Simulation summary

amorphous InGaZnO4 cooled from the melt at 3 K/ps, O atom (bonded to 1 Ga and 2 Zn; 3.02 Å from the defect) at an O vacancy holding one H (charge +1; as H on metal; the missing O was bonded to 3 Ga; nearest metals Ga at 1.6 Å, Ga at 2.1 Å, Ga at 2.7 Å, Ga at 2.8 Å and In at 3.3 Å) by LAK on r²SCAN geometries (remark: such values missed their lab check; a learned potential made the glass; includes a lasting rearrangement of the glass) -> ¹⁷O quadrupolar coupling constant C_Q 2.98 MHz